First-principles data

| Compound | Symmetry | Case | Theory | Result |
|---|---|---|---|---|
| orpiment (As2S3) | P21/c | - | r2SCAN+rVV10 | minimum arsenic–sulfur bond distance d_min 2.25 angstrom |
| Zr3MgN4 | I4/mmm, No. 139 | - | r2SCAN meta-GGA | mean atomic volume 11.7 A^3/atom |
| Fe0.75W0.25 | Im-3m, No. 229 | random mixed crystal | r2SCAN meta-GGA | ΔE_mix 124.3 meV per atom; symmetric Margules parameter W 0.663 eV per shared site; net spin moment ms 1.71 μ_B/atom; theoretical density 11.49 g/cm3; relative volume of mixing ΔV_mix/V_Vegard -0.3 % |
| Ga2CuAgSe4 | I-4, No. 82 | Cu antisite on the Ga site (Cu_Ga), Wyck. 2d, x/a = 0, y/b = 0.5, z/c = 0.75 | HSE06 hybrid DFT | (1-/2-) level relative to the valence band maximum 0.89 eV; (1-/2-) level's depth below the conduction band minimum 0.42 eV |